Compound; Space group; System; Theory; Result; experiment
GeC3Si4O16; C2; -; MACE-MPA-0 (machine-learned potential); V/N 12 Å³/atom; -
SnSSe; P21/m; -; PBE+D3; formation energy from the elements -0.4 eV per atom; -
ordered Ge0.125Si0.875; P-43m; neutral Si interstitial (Si_i), calculated in a cell of 32 atoms; GGA-PBE; "M_tot per cell 0.000 μB; largest local magnetic moment (spin contribution) 0.000 μB"; -
cubic diamond (carbon); -; -; HSE; calculated energy band gap 5.8 eV; band gap 5.45 eV (diamond, 298 K)
(0 0 1)-oriented LiAgF4 surface; P21/c; t_film = 8.1 Å; GGA-PBEsol; surface formation energy 0.2 J m⁻²; -
α-SnO; P4/nmm; sheet, 1 layer; DFT-LDA; ionisation energy 5.5 eV; SnO (P4/nmm): ionisation energy 4.65 eV (film, p-type, measured in air, photoelectron spectroscopy in air)
Ga2NP; P3m1; (11-20) surface, 5.3 Å film; GGA-PBEsol; "⟨dNN⟩ 2.002 Å; film thickness t from the outermost nuclear positions 4.315 Å; minimum nearest-neighbour distance 1.854 Å"; -
(10-10)-oriented Ni2In3 surface; P-3m1; t_film = 3.8 Å; DFT-LDA; density of electronic states g(E) within roughly 0.2 eV on either side of the Fermi level 0.843 states/eV per atom; -
(11-20)-oriented Al2CS surface; R3m; t_film = 6.9 Å; HSEsol; ionisation energy 5.4 eV; -
(11-20)-oriented BiSbTe surface; P3m1; t_film = 4.4 Å; GGA-PBEsol; "⟨dNN⟩ 2.897 Å; film thickness t from the outermost nuclear positions 2.258 Å; minimum nearest-neighbour distance 2.851 Å"; -
(11-20)-oriented RhCo surface; P-6m2; t_film = 5.2 Å; GGA-PBE; "density of electronic states g(E) within roughly 0.2 eV on either side of the Fermi level 1.310 states/eV per atom; spin polarization near the Fermi level -50.30 %; largest local magnetic moment (spin contribution) 2.089 μB"; -
(0 0 1)-oriented CrB-type nickel monoboride surface; -; t_film = 7.4 Å; GGA-PBEsol; "⟨dNN⟩ 1.925 Å; film thickness t from the outermost nuclear positions 5.841 Å; minimum nearest-neighbour distance 1.784 Å"; -